hydrogen-passivated silicon (111) surface outside the reaction site, reaction SiHCl3(g) → SiCl3* + H* (dissociative adsorption) at two neighbouring top atoms (bare Si and bare Si), 1.15 nm² supercell by r²SCAN+rVV10 → transition-state interatomic distance of the Si–Si bond made in the reaction 3.00 Å, d(H–Si) at the TS (bond formed) 2.14 Å, transition-state interatomic distance of the Si–H bond broken in the reaction 1.56 Å, lower-bound estimate of the transition structure's imaginary frequency 360 1/cm